DFT results

niobium carbide (NbC) (space group P63/mmc, #194), (0001) surface plane, 4.4 Å film by PBE → mean nearest-neighbour (NN) spacing 2.149 Å, height difference between the highest and lowest nuclei in the film 2.331 Å, shortest interatomic distance d_min 2.149 Å
corundum-type O3Ti2 (0001) surface (space group R-3c, #167), 9.3 Å film by PBEsol → mean nearest-neighbour (NN) spacing 1.927 Å, height difference between the highest and lowest nuclei in the film 7.910 Å, shortest interatomic distance d_min 1.819 Å
rhombohedral MoSe2, two-dimensional structure, 1 layer by rVV10 → mean nearest-neighbour (NN) spacing 2.568 Å, thickness excluding van der Waals radii 3.375 Å, a-axis lattice constant 3.352 Å
WSeTe (space group P-3m1), sheet, 2 layers by rev-vdW-DF2 → mean nearest-neighbour (NN) spacing 2.615 Å, thickness excluding van der Waals radii 10.48 Å, average interlayer distance d 7.047 Å
CdCl2-type CoCl2 (space group R-3m), sheet, 4 layers by rev-vdW-DF2 → mean nearest-neighbour (NN) spacing 2.415 Å, thickness excluding van der Waals radii 19.97 Å, average interlayer distance d 5.760 Å
mercury cadmium selenide (HgCdSe2) (space group P3m1, #156), (11-20) surface plane, 6.6 Å film by PBE → mean nearest-neighbour (NN) spacing 2.638 Å, height difference between the highest and lowest nuclei in the film 4.749 Å, shortest interatomic distance d_min 2.602 Å
manganese cobalt phosphide (MnCoP) (space group Pnma, #62), (010) surface plane, 3.4 Å film by PBEsol → mean nearest-neighbour (NN) spacing 2.249 Å, height difference between the highest and lowest nuclei in the film 2.002 Å, shortest interatomic distance d_min 2.201 Å
zirconium oxide (ZrO2) (space group Pnma, #62), (010) surface plane, 4.0 Å film by PBEsol → mean nearest-neighbour (NN) spacing 1.948 Å, height difference between the highest and lowest nuclei in the film 2.401 Å, shortest interatomic distance d_min 1.944 Å
γ-GaSe, two-dimensional structure, 2 layers by r²SCAN+D3(BJ) → mean nearest-neighbour (NN) spacing 2.445 Å, thickness excluding van der Waals radii 12.82 Å, average interlayer distance d 8.068 Å
tantalum titanium silicide (TaTiSi2) (space group Cmmm, #65), (010) surface plane, 11.1 Å film by LDA → mean nearest-neighbour (NN) spacing 2.550 Å, height difference between the highest and lowest nuclei in the film 8.927 Å, shortest interatomic distance d_min 2.519 Å
tantalum sulfide (TaS2) (space group R-3m, #166), two-dimensional structure, 1 layer by PBE+D3(BJ) → mean nearest-neighbour (NN) spacing 2.471 Å, thickness excluding van der Waals radii 3.086 Å, a-axis lattice constant 3.343 Å
TiTaRu2 (space group P4/mmm), (110) surface, 6.5 Å film by PBEsol → mean nearest-neighbour (NN) spacing 2.628 Å, height difference between the highest and lowest nuclei in the film 4.438 Å, shortest interatomic distance d_min 2.579 Å
Fe-Co-Ni compound Fe5Co4Ni (space group P4/mmm, #123), (110) surface plane, 5.9 Å film by PBEsol → mean nearest-neighbour (NN) spacing 2.377 Å, height difference between the highest and lowest nuclei in the film 4.075 Å, shortest interatomic distance d_min 2.321 Å
HfTiB2 (space group Pmn21), (100) surface, 9.4 Å film by PBEsol → mean nearest-neighbour (NN) spacing 2.069 Å, height difference between the highest and lowest nuclei in the film 8.011 Å, shortest interatomic distance d_min 1.732 Å
PbCl2-type CaF2 (010) surface, 5.5 Å film by PBE → mean nearest-neighbour (NN) spacing 2.222 Å, height difference between the highest and lowest nuclei in the film 5.162 Å, shortest interatomic distance d_min 2.159 Å
low quartz (O2Si), (10-10) surface plane, 11.6 Å film by PBE → mean nearest-neighbour (NN) spacing 1.591 Å, height difference between the highest and lowest nuclei in the film 10.60 Å, shortest interatomic distance d_min 1.539 Å
Cd3SSeTe (11-20) surface (space group P3m1, #156), 6.6 Å film by PBE → mean nearest-neighbour (NN) spacing 2.609 Å, height difference between the highest and lowest nuclei in the film 5.167 Å, shortest interatomic distance d_min 2.494 Å
Ni2AlSb (space group Pmn21), (100) surface, 5.8 Å film by PBE → mean nearest-neighbour (NN) spacing 2.455 Å, height difference between the highest and lowest nuclei in the film 4.460 Å, shortest interatomic distance d_min 2.399 Å
InGaPAs (space group P3m1), (11-20) surface, 6.1 Å film by PBEsol → mean nearest-neighbour (NN) spacing 2.408 Å, height difference between the highest and lowest nuclei in the film 4.531 Å, shortest interatomic distance d_min 2.302 Å
hafnium titanium oxide (HfTiO4) (space group I-4m2, #119), (100) surface plane, 7.7 Å film by LDA → mean nearest-neighbour (NN) spacing 1.887 Å, height difference between the highest and lowest nuclei in the film 6.550 Å, shortest interatomic distance d_min 1.748 Å
RbSn3 (space group P63/mmc), (0001) surface, 10.7 Å film by PBEsol → mean nearest-neighbour (NN) spacing 3.209 Å, height difference between the highest and lowest nuclei in the film 9.198 Å, shortest interatomic distance d_min 2.985 Å
SSeTe2Zn4 (11-20) surface (space group P3m1, #156), 6.1 Å film by PBEsol → mean nearest-neighbour (NN) spacing 2.415 Å, height difference between the highest and lowest nuclei in the film 4.701 Å, shortest interatomic distance d_min 2.243 Å
lithium nitride (Li3N) (space group P6/mmm, #191), (10-10) surface plane, 12.5 Å film by PBEsol → mean nearest-neighbour (NN) spacing 2.003 Å, height difference between the highest and lowest nuclei in the film 11.46 Å, shortest interatomic distance d_min 1.923 Å
CaIn2P2 (space group P63/mmc), (11-20) surface, 4.0 Å film by PBEsol → mean nearest-neighbour (NN) spacing 2.543 Å, height difference between the highest and lowest nuclei in the film 2.211 Å, shortest interatomic distance d_min 2.485 Å
BiClTe (space group P63mc, #186), two-dimensional structure, 2 layers by PBE+D3(BJ) → mean nearest-neighbour (NN) spacing 2.967 Å, thickness excluding van der Waals radii 9.697 Å, average interlayer distance d 6.292 Å
N2OTi2Zr (110) surface (space group I4mm, #107), 10.9 Å film by PBEsol → mean nearest-neighbour (NN) spacing 2.091 Å, height difference between the highest and lowest nuclei in the film 9.030 Å, shortest interatomic distance d_min 2.017 Å
LiPd (space group P-6m2), (11-20) surface, 6.9 Å film by PBEsol → mean nearest-neighbour (NN) spacing 2.580 Å, height difference between the highest and lowest nuclei in the film 6.020 Å, shortest interatomic distance d_min 2.495 Å
cubic CTa (110) surface, 9.5 Å film by PBE → mean nearest-neighbour (NN) spacing 2.172 Å, height difference between the highest and lowest nuclei in the film 7.934 Å, shortest interatomic distance d_min 2.103 Å
strontium tin phosphide (SrSnP), (100)-oriented film, about 9 Å thick (on the ordered crystal's own axes), with Ga for the outermost Sn by PBEsol → mean nearest-neighbour (NN) spacing 2.562 Å, thickness excluding van der Waals radii 6.296 Å, dNN between a substituted site and the rest of the film 2.231 Å
thallium bismuth sulfide (TlBiS2) (space group R-3m, #166), (11-20) surface plane, 4.2 Å film by PBE → mean nearest-neighbour (NN) spacing 2.694 Å, height difference between the highest and lowest nuclei in the film 2.457 Å, shortest interatomic distance d_min 2.561 Å
Ta-Ga-Al compound Ta2GaAl (space group Pmmm, #47), (110) surface plane, 11.6 Å film by PBEsol → mean nearest-neighbour (NN) spacing 2.762 Å, height difference between the highest and lowest nuclei in the film 9.759 Å, shortest interatomic distance d_min 2.721 Å
silver bismuth sulfide (AgBiS) (space group Pnma, #62), (010) surface plane, 6.6 Å film by PBE → mean nearest-neighbour (NN) spacing 2.474 Å, height difference between the highest and lowest nuclei in the film 4.640 Å, shortest interatomic distance d_min 2.379 Å